Calculated properties

Within r²SCAN+rVV10, an isolated Ru adatom on Au(111) under 3% biaxial tensile strain (remark: not checked against measurements; the adatom is metastable, as it's lower once it enters or rearranges the surface; probably depends on the cell's size) is found to have an E$_{exch}$, barrier for swapping with a top-layer atom of 0.386 eV. Within RPBE, a single W adatom on the Cu(111) surface whose outermost layer is one-quarter Mo (remark: not checked against measurements; a lower route may have been missed; a lower site may have been missed; the adatom is metastable, as it's lower once it enters or rearranges the surface; it may sink or react before it hops; the adatom is partly embedded, or the surface buckles under it; the program warned about an electronic state; the added element's arrangement is assumed) is found to have an E$_{exch}$, barrier for swapping with a top-layer atom of 0.609 eV. Within DFT-PBEsol, a lone Ni ad-atom on Rh(110) (remark: the same calculation in r2SCAN+rVV10 missed its lab check on barriers; a lower route may have been missed) is found to have an E$_{exch}$, barrier for swapping with a top-layer atom of 0.985 eV. a single Ru adatom on one layer of pseudomorphic Ni on Ru(0001) was studied in r²SCAN+rVV10 (remark: not checked against measurements; the adatom is metastable, as it's lower once it enters or rearranges the surface; it may sink or react before it hops; it's partly embedded in the top layer; the program warned about an electronic state; the added element's arrangement is assumed), where its E$_{exch}$, barrier for swapping with a top-layer atom equals 0.348 eV. Within DFT-PBEsol, a single Ru adatom on a pseudomorphic monolayer Ru film on W(110) (remark: not checked against measurements; the search for paths was incomplete; it may sink or react before it hops; the clean slab's structure differs between functionals; the added element's arrangement is assumed) is found to have an E$_{exch}$, barrier for swapping with a top-layer atom of 0.099 eV. Within DFT-PBEsol, a single Co adatom on the Al(111) surface whose outermost layer is one-quarter Ga (remark: not checked against measurements; a lower route may have been missed; the adatom is metastable, as it's lower once it enters or rearranges the surface; functionals disagree on its spin; the added element's arrangement is assumed) is found to have an E$_{exch}$, barrier for swapping with a top-layer atom of 0.214 eV. Within r²SCAN+rVV10, a single Ru adatom on a pseudomorphic monolayer Ru film on Ta(110) (remark: not checked against measurements; the adatom is partly embedded, or the surface buckles under it; the slab's magnetism may be an artefact; the clean slab's structure differs between functionals; the added element's arrangement is assumed) is found to have an E$_{exch}$, barrier for swapping with a top-layer atom of 0.503 eV.